Calculated properties

DFT (LDA) gives Mo2S2SeTe (P3m1, trigonal) (-3% (0001) biaxial strain) (remark: without LO-TO splitting) a highest Γ-point phonon frequency of 450 cm-1. PET-OMat-S (machine-learned potential) predicts that GaCdSbSe (R3m, rhombohedral) (remark: without LO-TO splitting) has a highest Γ-point phonon frequency of 208 cm-1. DFT-r2SCAN gives AlCdCu4 (C2/m, monoclinic) (remark: without LO-TO splitting) a highest Γ-point phonon frequency of 299 cm-1. DFT-HSE06 gives MoV3Nb2 (R-3m, rhombohedral) (remark: without LO-TO splitting) a highest Γ-point phonon frequency of 387 cm-1. DFT-r2SCAN predicts that zinc blende Sn0.5Ge0.5 (remark: without LO-TO splitting) has a highest Γ-point phonon frequency of 237 cm-1. PET-OMat-S (machine-learned potential) gives Fe2VScC (P4/mmm, tetragonal) (remark: without LO-TO splitting) a highest Γ-point phonon frequency of 642 cm-1. EAM (force field) predicts that Pd6Ta7 (R-3m, rhombohedral) (remark: without LO-TO splitting) has a highest Γ-point phonon frequency of 285 cm-1. SevenNet-l3i5 (machine-learned potential) gives Ni2PtFeSi5 (Imm2, orthorhombic) (remark: without LO-TO splitting) a highest Γ-point phonon frequency of 407 cm-1. SevenNet-0 (machine-learned potential) gives Sn2Cu2Ca (Cmcm, orthorhombic) (remark: without LO-TO splitting) a highest Γ-point phonon frequency of 209 cm-1. SevenNet-0 (machine-learned potential) gives UCuGa (P63/mmc) (remark: without LO-TO splitting) a highest Γ-point phonon frequency of 183 cm-1. rVV10 predicts that C6H8Cl2N2Ni (P2/c, monoclinic) (6 GPa) (remark: without LO-TO splitting) has a highest Γ-point phonon frequency of 3187 cm-1. SevenNet-l3i5 (machine-learned potential) predicts that Ni3Ge4 (R-3m, rhombohedral) (remark: without LO-TO splitting) has a highest Γ-point phonon frequency of 294 cm-1.